DFT results

According to ωB97M-V/SMD//B3LYP-D4, Si–O bond breaking by H2O in the presence of assisting H3PO4 in aqueous solution for Si(CH2SiH3)(OH)2–OSiH3, a cluster model of a low-k film or silane monolayer (3 extra explicit H2O, [etchant] = 1 M, associative pathway) (remark: this method missed its lab check; in ωB97M-V/SMD it lies below a neighboring minimum, so is no barrier from that side) has a Gibbs free energy of the first transition state (Si-O bond formation and 3 H transfers) relative to the separated reactants at 25 °C of 95.1 kJ mol⁻¹ and a ΔG_TS2 (Si-O breaking + H transfer, T = 25 °C, relative to the free reactants) of 86.5 kJ mol⁻¹.

At the DFT-HSE06 level, Si on Hf's site near the interface of monoclinic HfO2(001) on amorphous SiO2 (d = 0.4 Å from interface 2 into the monoclinic HfO2 layer, site with 7 O nearest neighbours) (remark: one site in one model; involves a charge at which the stack's own anions bond to each other; this method missed its lab check; includes rebonding) shows a mass-weighted atomic displacement on charge capture or emission, ΔQ (+2/0) of 9.8 amu^½ Å.